According to DFT-PBEsol, Ta$_{2}$Sn [No. 139] has an ab-plane ρ × λ of 17.56 10⁻¹⁶ Ω m² and a ρ × λ parallel to the c axis of 13.64 10⁻¹⁶ Ω m².
According to DFT-PBEsol, AuAg2Zn [P4/mmm] (on the lattice of AuCu2Zn) has an ab-plane ρ × λ of 7.968 10⁻¹⁶ Ω m² and a ρ × λ parallel to the c axis of 8.718 10⁻¹⁶ Ω m².
At the DFT-PBEsol level, Zr$_{2}$PdAl$_{3}$ [No. 166] (remark: doubtful) shows an ab-plane ρ × λ of 19.57 10⁻¹⁶ Ω m².
According to DFT-PBEsol, MgCaPt$_{2}$Al$_{2}$ [No. 164] has an ab-plane ρ × λ of 10.35 10⁻¹⁶ Ω m², a ρ × λ parallel to the c axis of 14.93 10⁻¹⁶ Ω m², a Poisson's ratio ν$_{H}$ in the Hill approximation of 0.293, a longitudinal acoustic velocity (polycrystalline average) of 4.136 km s⁻¹, a speed of sound (shear waves, polycrystal) of 2.239 km s⁻¹ and a Debye temperature (elastic) of 281.0 K.
According to DFT-PBEsol, TaTiVN$_{3}$ [No. 174] has an ab-plane ρ × λ of 27.59 10⁻¹⁶ Ω m², a ρ × λ parallel to the c axis of 14.33 10⁻¹⁶ Ω m², a Poisson's ratio ν$_{H}$ in the Hill approximation of 0.262, a longitudinal acoustic velocity (polycrystalline average) of 7.676 km s⁻¹, a speed of sound (shear waves, polycrystal) of 4.360 km s⁻¹ and a Debye temperature (elastic) of 665.2 K.
According to DFT-PBEsol, Hf$_{2}$C [No. 164] has an ab-plane ρ × λ of 11.62 10⁻¹⁶ Ω m² and a ρ × λ parallel to the c axis of 25.54 10⁻¹⁶ Ω m².
According to DFT-r2SCAN, AgCuGa$_{2}$ [No. 119] has an ab-plane ρ × λ of 7.392 10⁻¹⁶ Ω m².
At the TPSS level, Pd [Fm-3m] (+1.5% biaxial strain in the (111) plane, other dimensions held) shows an ab-plane ρ × λ of 4.571 10⁻¹⁶ Ω m², a ρ × λ parallel to the c axis of 4.039 10⁻¹⁶ Ω m², a total energy per atom referenced to zero strain of 8.703 meV/atom and an average in-plane stress (σ$_{xx}$ + σ$_{yy}$)/2 (tensile > 0) of 5.891 GPa.
At the DFT-PBEsol level, WNbTi₂N₂ [P4mm] shows an ab-plane ρ × λ of 6.273 10⁻¹⁶ Ω m², a ρ × λ parallel to the c axis of 39.27 10⁻¹⁶ Ω m², a Poisson's ratio ν$_{H}$ in the Hill approximation of 0.295, a longitudinal acoustic velocity (polycrystalline average) of 6.434 km s⁻¹, a speed of sound (shear waves, polycrystal) of 3.470 km s⁻¹ and a Debye temperature (elastic) of 502.8 K.
At the vdW-DF level, La$_{2}$Rh [No. 164] shows an ab-plane ρ × λ of 15.65 10⁻¹⁶ Ω m² and a ρ × λ parallel to the c axis of 15.12 10⁻¹⁶ Ω m².
At the DFT-PBEsol level, TaNi2P2 [P-3m1] shows an ab-plane ρ × λ of 11.13 10⁻¹⁶ Ω m², a ρ × λ parallel to the c axis of 8.446 10⁻¹⁶ Ω m², a Poisson's ratio ν$_{H}$ in the Hill approximation of 0.357, a longitudinal acoustic velocity (polycrystalline average) of 5.734 km s⁻¹, a speed of sound (shear waves, polycrystal) of 2.701 km s⁻¹ and a Debye temperature (elastic) of 382.7 K.
At the DFT-r2SCAN level, VNi$_{2}$Ga [No. 123] shows an ab-plane ρ × λ of 6.574 10⁻¹⁶ Ω m² and a ρ × λ parallel to the c axis of 7.718 10⁻¹⁶ Ω m².